Calculations on Rh vacancy migration in RhSi (rhodium silicide) (space group #62) (self-diffusion, b the shortest and c the longest axis, chemical-potential range limited by precipitation of the pure elements or by vacancies forming spontaneously, without other compounds as competing phases) with PBEsol on r2SCAN geometries (remark: the same calculation in r2SCAN missed its lab check; diffusion in real samples may be far faster) yield an activation energy for diffusion including vacancy formation in the rhodium-rich limit of 5.72 eV and an activation energy for diffusion including vacancy formation in the silicon-rich limit of 3.95 eV.
Calculations on vacancy-mediated migration of Pt in Ti2AlN (space group #194) (Al-site substitutional–vacancy pair, vacancy also on the Al site) with RPBE on r2SCAN geometries (remark: the same calculation in r2SCAN missed its lab check) yield an activation energy for diffusion with a frozen-in vacancy concentration of 0.76 eV.
Calculations on the recoil ejection of Hf from the surface of hydroxylated monoclinic HfO2(-111), with 2.3 terminal OH and 2.3 bridging OH per nm², then modified (OH replaced by F: 3.1 per nm²) (kick along the outward normal to the Hf atom, which has 6 Hf-O and 1 Hf-F bonds to the surface and lies 2.01 Å below the highest atom, 1.31 nm² cell at 0 K, one trajectory after a recoil of 24.01 eV, the departing fragment being the kicked atoms with any ligands that hung on them, less any that have broken away) with r2SCAN molecular dynamics yield a fragment magnetic moment from atomic-sphere integration, t = 10.3 fs of 0.00 μ_B, a fragment magnetic moment from atomic-sphere integration, t = 20.8 fs of 0.00 μ_B, a fragment magnetic moment from atomic-sphere integration, t = 32.8 fs of 0.00 μ_B, a fragment magnetic moment from atomic-sphere integration, t = 46.3 fs of 0.00 μ_B, a fragment magnetic moment from atomic-sphere integration, t = 64.3 fs of 0.00 μ_B and a fragment magnetic moment from atomic-sphere integration, t = 86.8 fs of 0.00 μ_B.
Calculations on the etch step (*O)3Si(NH2) + HCl(g) → (*O)3SiCl + NH3(g) (HCl replacing NH2) on α-cristobalite SiO2(101) surface with 4.9 NH2 groups per nm² (simulation cell of 1.63 nm²) with transition-state theory on rev-vdW-DF2//r2SCAN+rVV10 (remark: r2SCAN+rVV10 missed its lab check on barriers; a higher saddle may lie on the way; a lower path may exist; a proton is already shared or passed in the adsorbed state; the saddle covers only a later part of the step; the surface is metastable, as it has a lower form) yield a log base 10 of the per-second reaction rate constant of the adsorbed species at 25 °C of -8.7, a log base 10 of the per-second reaction rate constant of the adsorbed species at 250 °C of 0.8 and a log base 10 of the per-second reaction rate constant of the adsorbed species at 600 °C of 5.9.